HfNi₂Si₂ (I4/mmm) by r2SCAN -> TCR at 300 K 0.38 % per K, electrical resistivity at 77 K 1.8 μΩ-cm, ρ_wire (8 nm, 300 K, best of three axes) 16 μΩ-cm, current-weighted electron mean free path at 300 K 8.8 nm, transport relaxation time τtr (Drude model, 300 K) 13 fs, electronic thermal conductivity κe at 300 K estimated using the Wiedemann-Franz law 61 W m-1 K-1
beta-silver tetraiodomercurate(II) by r²SCAN+rVV10 -> vibrational contribution to the free energy at 50 K 10 meV per atom, vibrational contribution to the free energy at 100 K -2 meV per atom, vibrational contribution to the free energy at 200 K -43 meV per atom, vibrational contribution to the free energy at 298 K -95 meV per atom, vibrational contribution to the free energy at 600 K -301 meV per atom, vibrational contribution to the free energy at 1000 K -634 meV per atom
SrCdAsH (P63mc), at 300 K by r2SCAN -> median mean free path of heat-carrying phonons 31 nm, median heat-carrier speed 2.3 km s⁻¹, τ_median of heat-conducting phonons 12 ps
AgNiF3 (Pnma), at 300 K by r²SCAN+U -> intragrain lattice thermal conductivity along a for a grain size of 100 nm 1.5 W m-1 K-1, grain-interior phonon thermal conductivity parallel to b at 100 nm grain size 1.5 W m-1 K-1, c-axis lattice thermal conductivity of a single 100 nm grain 1.4 W m-1 K-1
RuTeSe (P2₁3) by r2SCAN -> vibrational contribution to the free energy at 50 K 34 meV per atom, vibrational contribution to the free energy at 100 K 31 meV per atom, vibrational contribution to the free energy at 200 K 16 meV per atom, vibrational contribution to the free energy at 298 K -11 meV per atom, vibrational contribution to the free energy at 600 K -134 meV per atom, vibrational contribution to the free energy at 1000 K -357 meV per atom
palladium selenite (PdSeO₃) (C2/m), temp. 300 K by r²SCAN+rVV10 -> κph 4.3 W m-1 K-1, isotopically pure lattice thermal conductivity 4.4 W m-1 K-1, lattice thermal conductivity including grain-boundary scattering (100 nm grains) 3.3 W m-1 K-1, thermal diffusivity due to phonons 2.0 mm²/s, isochoric heat capacity per unit volume 2.16 MJ/(m³ K), heat-capacity-weighted anharmonic linewidth-to-frequency ratio in percent 2.0
Ca₂MgCrN₄ (Pmn2₁) by r2SCAN -> refractive index for polarisation parallel to the a-axis 2.409, refractive index for light polarized along the b axis 2.277, n (E ∥ c) 2.306
C₂H₆N₄O₄PRb (Fdd2) by r2SCAN (remark: signs depend on the cell's orientation) -> SHG tensor component d32 -1.07 pm/V, SHG tensor component d31 0.84 pm/V, SHG tensor component d33 0.04 pm/V
4H-gallium(II) selenide, temp. 300 K by r²SCAN+rVV10 -> median speed of heat-carrying phonons along the highest-κ direction 1.7 km s⁻¹, τ_median of heat carriers along the axis of largest κ 47 ps
CaLaMnSnO₆ (P1) by r²SCAN+U -> net spin moment 0.40 μB per atom
tau-manganese aluminum, temp. 300 K by r2SCAN (remark: metallic, and in good metals electrons carry most of the heat; the lattice part leaves out scattering by electrons, so may be too high) -> electronic thermal conductivity at 300 K from the Wiedemann–Franz law (PBEsol) 52 W m-1 K-1, intragrain lattice thermal conductivity along a for a grain size of 100 nm 21 W m-1 K-1, grain-interior phonon thermal conductivity parallel to b at 100 nm grain size 21 W m-1 K-1, c-axis lattice thermal conductivity of a single 100 nm grain 19 W m-1 K-1
Ca5As4 (Cmce), holes by r²SCAN+SOC (remark: The undoped crystal's own electrons and holes change the coefficient by 10 μV/K or more up to 10¹⁹ per cm³ at 600 K and up to 10²⁰ at 900 K, and the second set's often at heavier doping and lower temperature too. Those values, of which some even have their sign reversed, hang on the gap, and on giving electrons and holes the same relaxation time. r2SCAN usually makes a gap too narrow. HSE06 gives these bands a gap of 0.80 eV) -> maximum power factor divided by relaxation time at 300 K 4.6 ×10¹⁰ W/(m K² s), maximum power factor divided by relaxation time at 600 K 11 ×10¹⁰ W/(m K² s), maximum power factor divided by relaxation time at 900 K 16 ×10¹⁰ W/(m K² s)
zinc-blende CoO (F-43m), at 300 K by r²SCAN+U -> frequency at 50% cumulative lattice thermal conductivity for 100 nm grains 113 cm-1, frequency at 90% cumulative lattice thermal conductivity for 100 nm grains 180 cm-1
YRhTe (F-43m) by r2SCAN -> ν of the strongest IR band 184 cm-1, IR intensity of the most intense mode 347 km/mol, ΣI_IR 462 km/mol, maximum polar-mode LO frequency ωLO 200 cm-1
CH4N3Rb (Pnma), electrons by HSE06+SOC -> Seebeck coefficient at 600 K and a carrier concentration of 1e+18 cm⁻³ -735 μV K⁻¹, Seebeck coefficient at 600 K and a carrier concentration of 1e+19 cm⁻³ -537 μV K⁻¹, Seebeck coefficient at 600 K and a carrier concentration of 1e+20 cm⁻³ -338 μV K⁻¹, Seebeck coefficient at 600 K and a carrier concentration of 1e+21 cm⁻³ -143 μV K⁻¹
BaSr2As2 (P-3m1) by r²SCAN+rVV10 (remark: without LO-TO splitting) -> highest phonon wavenumber at q = 0 (without LO–TO splitting) 161 cm-1
K₄UO₅ (P-1), hole transport by HSE06+SOC (remark: The holes are so heavy that they may hop rather than move in bands, which the calculation assumes) -> Seebeck coefficient at 300 K and a carrier concentration of 1e+18 cm⁻³ 786 μV K⁻¹, Seebeck coefficient at 300 K and a carrier concentration of 1e+19 cm⁻³ 588 μV K⁻¹, Seebeck coefficient at 300 K and a carrier concentration of 1e+20 cm⁻³ 389 μV K⁻¹, Seebeck coefficient at 300 K and a carrier concentration of 1e+21 cm⁻³ 191 μV K⁻¹
Rb2C6O4Br2·2H2O (P21/c), holes by r²SCAN+SOC (remark: The undoped crystal's own electrons and holes change the coefficient by 10 μV/K or more up to 10¹⁸ per cm³ at 900 K, and the second set's often at heavier doping and lower temperature too. Those values hang on the gap, and on giving electrons and holes the same relaxation time. r2SCAN usually makes a gap too narrow. HSE06 gives these bands a gap of 2.29 eV) -> Seebeck coefficient at 900 K and a carrier concentration of 1e+18 cm⁻³ 761 μV K⁻¹, Seebeck coefficient at 900 K and a carrier concentration of 1e+19 cm⁻³ 572 μV K⁻¹, Seebeck coefficient at 900 K and a carrier concentration of 1e+20 cm⁻³ 373 μV K⁻¹, Seebeck coefficient at 900 K and a carrier concentration of 1e+21 cm⁻³ 165 μV K⁻¹
CuInSiTe₄ (I-4) by r²SCAN and r²SCAN+rVV10 -> maximum polar-mode LO frequency ωLO 360 cm-1
LiCa₃SbO₆ (R-3c), hole transport by HSE06+SOC -> Seebeck coefficient at 900 K and a carrier concentration of 1e+18 cm⁻³ 868 μV K⁻¹, Seebeck coefficient at 900 K and a carrier concentration of 1e+19 cm⁻³ 670 μV K⁻¹, Seebeck coefficient at 900 K and a carrier concentration of 1e+20 cm⁻³ 472 μV K⁻¹, Seebeck coefficient at 900 K and a carrier concentration of 1e+21 cm⁻³ 274 μV K⁻¹
gold(I) fluoride (AuF) (P2₁/m) by r²SCAN+SOC (remark: The undoped crystal's own electrons and holes change the coefficient by 10 μV/K or more up to 10²⁰ per cm³ at 300 K, up to 10²⁰ at 600 K and up to 10²⁰ at 900 K, and the second set's often at heavier doping and lower temperature too. Those values hang on the overlap, and on giving electrons and holes the same relaxation time. r2SCAN can close a real gap. HSE06 gives these bands a gap of 0.23 eV) -> undoped Seebeck coefficient at 300 K in the density-of-states scattering model 97 μV K⁻¹, undoped Seebeck coefficient at 600 K in the density-of-states scattering model 85 μV K⁻¹, undoped Seebeck coefficient at 900 K in the density-of-states scattering model 75 μV K⁻¹
HfMoSi (Pnma) by r2SCAN -> vibrational contribution to the free energy at 50 K 42 meV per atom, vibrational contribution to the free energy at 100 K 40 meV per atom, vibrational contribution to the free energy at 200 K 26 meV per atom, vibrational contribution to the free energy at 298 K 3 meV per atom, vibrational contribution to the free energy at 600 K -110 meV per atom, vibrational contribution to the free energy at 1000 K -318 meV per atom
SrBr2 (Pnma), electrons by r²SCAN+SOC -> maximum S²σ/τ at 300 K for abs(S) ≥ 100 μV/K 2.4 ×10¹⁰ W/(m K² s)
yttrium pentaphosphate (YP₅O₁₄) (C2/c), temp. 600 K by r2SCAN -> 50% thermal conductivity accumulation frequency 43 cm-1, 90% thermal conductivity accumulation frequency 357 cm-1